DFT (PBEsol) predicts that KY2AgO4 (space group C2/m) has a CBM effective mass of 0.44 m_e.